Calculations on C substituting for N (next to 2 In and 4 Sc) in ScInN2 (P4/mmm) (1 in 16) with DFT (PBEsol) yield a substitutional energy of 3.56 eV.
With r2SCAN meta-GGA, we obtain for Sn_Zn in Li3Zn (Fm-3m) (sublattice concentration 1/8) a substitutional energy of -1.49 eV.
With DFT (PBEsol), we obtain for P substituting for Si (next to 1 Ge and 3 Sn) in Si2GeSn (R3m) (1 in 14) (remark: doubtful: it includes the strain energy of another functional's geometry) a substitutional energy of -0.01 eV.
Calculations on P_C (next to 4 Ta) in TaSiC2 (P3m1) (sublattice concentration 1/16) with PET-MAD-S 1.6 (machine-learned potential) yield a substitutional energy of 1.38 eV.